First-principles data

When AgAu₃In₄O₈ (#166) is calculated with PBEsol, the formation enthalpy is -1.03 eV/atom.

When TaW2B6 (R-3m) is calculated with r2SCAN, the formation enthalpy is -0.26 eV/atom.

When Bi₂Sb₂S₂Te₃Se (#8) is calculated with rev-vdW-DF2, the formation enthalpy is -0.24 eV/atom.

When Mg2PbGe3Sn2Se8 (C2/m) is calculated with PET-OMat-S (machine-learned potential), the formation enthalpy is -0.53 eV/atom.

We ran rSCAN on CaMgS₂ (#63) (remark: doubtful: it includes the strain energy of another functional's geometry) and found that its formation enthalpy is -1.97 eV/atom.

We ran r2SCAN+D3(BJ)-ATM on BaSO4 (Pnma) and found that its formation enthalpy is -2.51 eV/atom. In the lab, BaSO4 (Pnma) shows a formation enthalpy of -1473.2 kJ/mol (298 K).

We ran BEEF-vdW on Sr₃Cu₂Ga₇ (#12) (remark: doubtful: it includes the strain energy of another functional's geometry) and found that its formation enthalpy is -0.33 eV/atom.

We ran PBEsol on Na₂Pb₂S₃ (#12) and found that its formation enthalpy is -0.75 eV/atom.

We ran rVV10 on V₂Sn₃S₁₀ (#12) and found that its formation enthalpy is -0.64 eV/atom.

When MgSc₃Pd₂ (#123) is calculated with HSE06 (remark: doubtful: it includes the strain energy of another functional's geometry), the formation enthalpy is -0.72 eV/atom.

When Nb₂MoSiGe (#26) is calculated with PBEsol, the formation enthalpy is -0.49 eV/atom.

We ran PBEsol+D3(BJ) on Ba₂MgGa₇ (#115) (remark: doubtful: it includes the strain energy of another functional's geometry) and found that its formation enthalpy is -0.47 eV/atom.

We ran r2SCAN on NiCuAl (Cmcm) and found that its formation enthalpy is -0.42 eV/atom.

We ran MS1 on CsTlTaCl6 (P3m1) and found that its formation enthalpy is -1.43 eV/atom.

When CoNi₃Si₄ (#26) is calculated with PET-OMat-S (machine-learned potential), the formation enthalpy is -0.50 eV/atom.

When Sc₃Au₂Cu (#123) is calculated with r2SCAN, the formation enthalpy is -0.68 eV/atom.